Task: estimate the r2SCAN+rVV10 result for a free-standing (001)-cut slab of Pbca TiO2 (brookite) containing 2 layers of metal atoms (bare slab, Miller indices for a 9.2 × 5.4 × 5.1 Å cell) (remark: not checked against measurements; the film left that phase as it relaxed, and what it became depends on the search; the k-mesh can miss a band edge).
Answer: ionisation energy (mean of both faces) 8.69 eV, electron affinity (mean of both faces) 4.42 eV and calculated band gap (counting any surface states) 4.28 eV

Q: What does r2SCAN+rVV10 give for iridium cluster (n = 6) on a monolayer WSe2 support (minimum-energy configuration found, non-reacted with the surface) (remark: this method missed its lab check; rests on an intact structure that is metastable against reacting with the surface)?
A: The energy to split into adsorbed clusters of 4 and 2 atoms is 4.99 eV.

Q: What does RPBE//rev-vdW-DF2 give for the surface dissociation step SiF3* + * → SiF2* + F* on Co/Si-terminated CoSi(100) (remark: not checked against measurements)?
A: The reaction energy (each species adsorbed separately) is 0.53 eV.

Q: What does PBE0-D3(BJ)//ωB97X-D3(BJ) give for the gas-phase dissociation CH2(SiMe3)2 → CH2SiMe3 + SiMe3 (parent molecule: bis(trimethylsilyl)methane) (remark: not checked against measurements)?
A: The bond dissociation energy at 0 K is 3.79 eV.

Task: estimate the LC-ωPBE-D3(BJ)/SMD//B3LYP-D4 with no outer waters result for the aqueous half-reaction [MoOCl2(OH)2(H2O)]⁻ + H⁺ + e⁻ ⇌ [MoCl2(OH)3(H2O)]⁻ (remark: the same calculation in ωB97M-V/SMD missed its lab check; the method's mean absolute error on like measurements is 0.44 V).
Answer: standard reduction potential vs SHE 0.01 V

Task: estimate the LDA result for aluminum-doped Hf0.5Zr0.5O2, antipolar orthorhombic phase (Pbca), 6.25% of cation sites doped, 1.56% of oxygen sites vacant as compensation (in-plane lattice fixed to the polar phase's (111) plane at +1% biaxial strain, most stable orientation of this phase, one Hf15Zr15Al2O63 special quasirandom structure) (remark: not checked against measurements).
Answer: shortest edge of the pseudocubic cell 4.970 Å, middle edge of the pseudocubic cell 5.025 Å and longest edge of the pseudocubic cell 5.188 Å

Task: estimate the rev-vdW-DF2 result for interstitial hydrogen just below the Al/Rh-terminated (110) surface of RhAl (least tightly bound of 8 adsorbed H per cell (10.6 per nm²), incorporated at its most favorable site 2.15 to 4.3 Å into the slab, with the others kept on the surface).
Answer: vibrational frequency of H in the fixed host (lowest of three modes) 580 cm⁻¹, vibrational frequency of H in the fixed host (middle of three modes) 615 cm⁻¹ and vibrational frequency of H in the fixed host (highest of three modes) 1954 cm⁻¹

Q: What does RPBE ΔSCF on r2SCAN+rVV10 geometries give for a P atom (bonded to 3 Ru of the surface) of reacted PCl3 (split into P (on Ru) and 3 × Cl (on Ru)) on bare Ru(0001) (coverage 0.99 per nm²) (remark: not checked against measurements; other products may be lower)?
A: The core-level P 2p3/2 binding-energy shift (relative to P bonded to 3 Cl in gaseous PCl3, after adding the adsorbate-free surface's work function) is -6.50 eV.

Q: What does LAK on r2SCAN geometries give for a Ga atom (with a share of the trapped electrons; neighbours O at 1.90, 1.98, 2.03 and 2.18 Å; nearest metal Ga at 2.53 Å; 1.55 Å from the defect) at an O vacancy holding one H (charge -1; as H on metal; the missing O was bonded to 3 Ga; nearest metals Ga at 1.4 Å, Ga at 1.6 Å, Ga at 2.2 Å, Ga at 3.4 Å and Zn at 3.4 Å) in amorphous Ga-Zn oxide (Ga:Zn = 2:1) (remark: such values missed their lab check; a learned potential made the glass; metals trap two of the electrons, and in HSE06 such forms are almost never as stable as charge +1)?
A: The quadrupole coupling C_Q of ⁷¹Ga is -19.4 MHz and the field-gradient asymmetry η is 0.47.

Task: estimate the optB88-vdW//rev-vdW-DF2 result for CH3O(ads) → HCHO(ads) + H(ads) on Si-terminated TaSi2(10-12) (remark: not checked against measurements; the surface itself rearranges).
Answer: reaction energy (each species adsorbed separately) 0.19 eV

Q: What does r²SCAN give for Al-terminated C15 Al2La(100) with a flat, clean surface (smallest surface unit cell) (remark: not checked against measurements)?
A: The fraction of electrons reflected into another band is 0.22.

Task: estimate the rev-vdW-DF2//r2SCAN+rVV10 result for the reaction Hf* + 4 F* + C2H6(g) → Hf vacancy + HfF3(C2H5)(g) + HF(g) at a top Hf atom (originally bonded to 5 F and 1 O) on a-HfO2 with 6.7 F/nm² (surface unit cell of 1.19 nm²) (remark: r2SCAN+rVV10 missed its lab check on which materials etch; one patch of a glass that a learned potential made; the surface is metastable, as it has a lower form).
Answer: overall reaction energy per atom removed 5.68 eV

Task: estimate the rev-vdW-DF2 result for the reaction W(CH3)* + O* → W(CH2)* + OH* on W(110).
Answer: C-H distance in the transition state (breaking bond) 1.67 Å, H-O distance in the transition state (forming bond) 1.16 Å, magnitude of the transition state's imaginary frequency (rigid slab) 1078 cm-1, net Bader charge on the adsorbate in the transition state -1.24 e and zero-point correction to the forward barrier -0.13 eV

Q: What does LAK on r2SCAN geometries give for an O atom (bonded to 1 Ga and 2 Zn; 2.76 Å from the defect) at an O vacancy (charge +2; the missing O was bonded to 1 In, 1 Ga and 1 Zn; nearest metals Zn at 2.4 Å, In at 2.9 Å, Ga at 3.2 Å, Ga at 3.3 Å and Ga at 3.4 Å) in a-In–Ga–Zn–O with cation ratio In:Ga:Zn = 1:3:2 (remark: such values missed their lab check; a learned potential made the glass)?
A: The quadrupole coupling C_Q of ¹⁷O is -4.52 MHz.

Q: What does ωB97M-V//ωB97X-D3(BJ) give for the gas-phase dissociation BH(OMe)2⁺ → BH(OMe) + OCH3⁺ (rearranged) (remark: not checked against measurements)?
A: The dissociation energy at 0 K is 2.77 eV.

Q: What does optB88-vdW//rev-vdW-DF2 give for the reaction CCHCHCHCCH2CH2CO* + O* → CCHCHCHCCHCH2CO* + OH* on Rh(111) (remark: not checked against measurements)?
A: The reaction energy (each species adsorbed separately) is 0.27 eV.

Task: estimate the r²SCAN result for a Zn atom (with a share of the trapped electrons; neighbours O at 1.94, 1.99 and 1.99 Å; nearest metal Ga at 2.55 Å; 1.75 Å from the defect) at an O vacancy (charge 0; the missing O was bonded to 1 In, 1 Ga and 2 Zn; nearest metals Ga at 1.6 Å, Zn at 1.8 Å, In at 2.2 Å, Zn at 2.6 Å and Ga at 3.5 Å) in low-density amorphous InGaZnO4 (5.53 g/cm³) (remark: such values missed their lab check; a learned potential made the glass).
Answer: quadrupole coupling C_Q of ⁶⁷Zn 7.3 MHz and field-gradient asymmetry η 0.76

Task: estimate the r²SCAN result for orthorhombic CaPdSn in Pnma (after r2SCAN structural relaxation, unit cell with b < a < c).
Answer: product ρλ of resistivity and mean free path (constant mean free path, along a) 29.4 ×10⁻¹⁶ Ω m², product ρλ of resistivity and mean free path (constant mean free path, along b) 17.3 ×10⁻¹⁶ Ω m², product ρλ of resistivity and mean free path (constant mean free path, along c) 17.4 ×10⁻¹⁶ Ω m² and product ρλ of resistivity and mean free path (constant mean free path, from the conductivity's mean over directions) 20.1 ×10⁻¹⁶ Ω m²

Task: estimate the r2SCAN+rVV10 result for the reaction [C2H3O2]* + Hf(MeCp)2Me(OMe) → Me* + [C2H3O2]Hf(MeCp)2(OMe) (Hf(MeCp)2Me(OMe) = methoxo(methyl)bis(methylcyclopentadienyl)hafnium) at a full inhibitor layer of acetic acid (bound by AcOH + NH2* → C2H3O2* + NH3; 4.3 per nm²) on amorphous Si3N4 with 4.3×10¹⁴ cm⁻² NH2 and 4.3×10¹⁴ cm⁻² NH (1.16 nm² surface unit cell) (remark: an unconfirmed saddle; one patch of a glass that a learned potential made; the slab has a lower form).
Answer: Bader charge of the reacting Si atom at the transition state 3.13 e, Bader charge of the reacting O atom at the transition state -1.32 e, Bader charge of the reacting Hf atom at the transition state 2.32 e and Bader charge of the reacting C atom at the transition state -0.67 e

Task: estimate the r2SCAN-D4//ωB97X-D3(BJ) result for the gas-phase dissociative electron attachment e⁻ + HfI(NMe2)2 → HfI(NMe2) + NMe2⁻ (remark: not checked against measurements).
Answer: thermochemical threshold energy at 0 K 3.62 eV

Task: estimate the optB88-vdW//rev-vdW-DF2 result for SiCl(CH3)3* → Si(CH3)3* + Cl* on Mo(110) (remark: not checked against measurements).
Answer: reaction energy (each species adsorbed separately) -1.45 eV

Q: What does r2SCAN+rVV10 give for wurtzite AlN doped with 33.3% In on the cation sites ((0001) film, +2% biaxial strain, one Al32In16N48 SQS, lowest-barrier unconstrained switching path found, 48 f.u.)?
A: The volume per cation site (at the transition state) is 24.68 Å³, the c/a ratio (at the transition state) is 1.577 and the calculated band gap (at the transition state) is 2.01 eV.

Task: estimate the HSE06-D3(BJ)//r2SCAN+rVV10 result for the reaction O-H* + Ru(EtCp)2 → O-Ru(EtCp)* + EtCpH (Ru(EtCp)2 = bis(ethylcyclopentadienyl)ruthenium) at a full inhibitor layer of bis(dimethylamino)dimethylsilane (bound by SiMe2(NMe2)2 + H* → SiC4H12N* + C2H7N; 1.8 per nm²) on amorphous Al2O3 surface with an OH density of 7.2 nm⁻² (1.11 nm² surface unit cell) (remark: not checked against measurements; one patch of a glass that a learned potential made; the slab has a lower form).
Answer: transition-state energy (relative to the separated reactants) 2.98 eV, activation barrier (from the adsorbed state) 3.75 eV, shift of the transition-state energy by the inhibitor (inhibited less uninhibited surface, each at its best site) 2.03 eV, reaction energy (from the separated reactants to the adsorbed products) 2.63 eV and reaction energy (from the separated reactants to the separated products) 3.15 eV

Q: What does r2SCAN+rVV10 give for pseudomorphic gold on aluminum (110) (1-monolayer film)?
A: The work function is 4.79 eV, the shortest distance from the first layer to substrate Al is 2.63 Å, the magnitude of the top layer's Hirshfeld spin moment per atom is 0.00 μB and the top layer's d-band centre relative to the Fermi level is -5.00 eV.

Task: estimate the RPBE on rescaled rev-vdW-DF2 geometries result for a single Cl-for-Si substitution 3.5 Å beneath the terminating Ni layer of δ-Ni2Si(100) (axis convention b < a < c) (remark: the same calculation in rev-vdW-DF2 missed its lab check on pure metals; the clean slab may be magnetic; metastable, as a structure with a displaced host atom lies lower).
Answer: substitution energy (Cl taken from gaseous HCl minus ½ H2, Si returned to solid Si) 4.52 eV

Task: estimate the r²SCAN result for a Zn atom (bonded to 5 O; to 4 O without the defect; 3.24 Å from the defect) at an O vacancy (charge 0; the missing O was bonded to 4 In; nearest metals In at 1.7 Å, In at 1.9 Å, In at 2.1 Å, In at 2.6 Å and Zn at 3.2 Å) in amorphous In-Ga-Zn oxide (In:Ga:Zn = 5:1:3) (remark: such values missed their lab check; a learned potential made the glass; it may ionize in a larger cell).
Answer: quadrupole coupling C_Q of ⁶⁷Zn 8.8 MHz and field-gradient asymmetry η 0.87

Task: estimate the HSE06 (partly with r2SCAN force constants) + T-matrix and Boltzmann transport result for a Hf atom occupying a Ga lattice site in GaAs (N_defect = 1e20 cm^-3, charge state +1, free-carrier scattering omitted) (remark: the same calculation in r2SCAN missed its lab check on dopants that give free carriers; from a small supercell, whose images affect the defect strongly).
Answer: lattice thermal conductivity at 300 K (with only the defect's mass change) 29.0 W/(m K)

Q: What does r2SCAN ΔSCF give for Ge on Si's site next to interstitial O in α-quartz SiO2 in P3221 (charge -2, atom: O with 1 Si at 1.67 Å and 1 Ge at 1.86 Å, part of the defect) (remark: such values missed their lab check)?
A: The core-level O 1s binding-energy shift (relative to the perfect crystal) is -4.53 eV, the initial-state part of the O 1s shift (relative to the perfect crystal) is -3.79 eV and the final-state (screening) part of the O 1s shift (relative to the perfect crystal) is -0.74 eV.

Q: What does harmonic transition-state theory on optB88-vdW//rev-vdW-DF2 give for the elementary step Ti(HF)NF2* → TiNF2* + HF* on TiN(100) with mixed N/Ti termination (remark: the same calculation in rev-vdW-DF2 missed its lab check on barriers; a bond is so stretched that an adsorbate may be little more than its pieces; freeing the products takes more than this barrier; a reactant or product has no intact minimum)?
A: The log10 of the forward rate constant in s⁻¹ (200 °C) is 11.1, the log10 of the forward rate constant in s⁻¹ (300 °C) is 11.4 and the log10 of the forward rate constant in s⁻¹ (400 °C) is 11.7.

Q: What does RPBE//rev-vdW-DF2 give for bond scission in adsorbed SiF3I yielding SiF3* + I* on the Si/Ti-terminated (131) plane of the C54 polymorph of TiSi2 (Miller indices for a < b < c)?
A: The activation barrier from the adsorbed reactant is 0.18 eV and the energy of the transition state relative to the gas-phase reactant is 0.16 eV.

Task: estimate the HISS result for an As dangling bond (backed by one As, one Ga and one In) near the interface of Al2O3 on As-terminated In0.5Ga0.5As(001) (1.4 Å into the In0.5Ga0.5As from interface 2, the lower As-terminated (001) face of In0.5Ga0.5As against Al2O3, total charge 0, reaction: As• + H2 → As-H + H) (remark: one path at one site in one model; the dangling bond's spin starts on another atom; the released atom ends up bonded, not free; the end is hardly a minimum; not checked against measurements).
Answer: reaction energy (final less initial state) 0.46 eV

Q: What does B2GP-PLYP-D3(BJ)//ωB97X-D3(BJ) give for the gas-phase dipolar dissociation e⁻ + TiCl3(NH3) → TiCl3⁻ + NH3⁺ + e⁻ (remark: not checked against measurements)?
A: The thermochemical threshold energy at 0 K is 9.33 eV.